A neutral missing selenium atom (site 2 of 2) in Zn₈S₄Se₃Te (Pmm2) (supercell size: 32 atoms) was studied in DD-RSH-CAM, where its calculated max. energy gap near E_F equals 2.393 eV and its calculated occupied-unoccupied gap equals 2.393 eV.
Germanium substituting for silicon in langasite Ba₃Fe₃Si₂NbO₁₄ (substitution level 1/4) was studied in r2SCAN (remark: not the ground state), where its total magnetic moment per cell equals 30 Bohr magnetons and its maximum atom-resolved spin moment equals 3.867 Bohr magnetons.
Within vdW-DF3-opt2, Sc₅SnBi₄ (100) (I4/m) (9.4 Å thick) (remark: doubtful: it includes the strain energy of another functional's geometry) is found to have a surface energy σ of 0.94 J/m².
A neutral boron interstitial in Mg₃Pt₃In₂ (P6₃/mcm) (supercell size: 32 atoms) was studied in r2SCAN, where its DOS near E_F (about ±0.4 eV) equals 0.324 states/eV per atom.